V(PO4)(OH) in P-1 / HSE / largest magnitude of the magnetisation integrated over one V-centred atomic sphere 0.81 Bohr magnetons